Simulation summary

Y6RuZn5 (Cmmm) by r²SCAN => interband ε2 (0.5 eV) 75, interband ε2 (0.75 eV) 34, interband ε2 (1 eV) 20, interband ε2 (1.25 eV) 16, interband ε2 (1.5 eV) 16, interband ε2 (2 eV) 16
NdCu4Ag (F-43m) by r²SCAN => interband ε2 (0.5 eV) 163, interband ε2 (0.75 eV) 53, interband ε2 (1 eV) 29, interband ε2 (1.25 eV) 13, interband ε2 (1.5 eV) 6.9, interband ε2 (2 eV) 19